With PET-OMat-S (machine-learned potential), we obtain for SnNiAuIn (#156) a min. optical phonon freq. at Γ (imag. as negative) of 91.58 cm-1.
With DFT-PBEsol, we obtain for CoPtSi4 (P4/mmm) (remark: doubtful) an electronic density of states near the Fermi level (within about 0.4 eV) of 0.253 states/eV per atom.